(110) tetragonal BaAu2 surface in I4_1/amd, no. 141, 6.3 Å film by EV93 -> density of states within about 0.2 eV of the Fermi level 0.212 states/eV per atom
monoclinic Ti3Nb2C4 in C2/m, no. 12, N_C (next to 1 Nb and 5 Ti), 1 in 12 by GGA-PBEsol -> density of states within about 0.4 eV of the Fermi level 0.358 states/eV per atom
monoclinic Y3SnTe2 in C2/m, no. 12, Zr_Y (site 2 of 2), 1 in 15 by EV93 -> density of states within about 0.4 eV of the Fermi level 0.388 states/eV per atom
(11-20) NiAs-type BaO surface, 11.2 Å film by HSE -> electron affinity 0.66 eV; vs experiment: BaO (Fm-3m): electron affinity 0.57 eV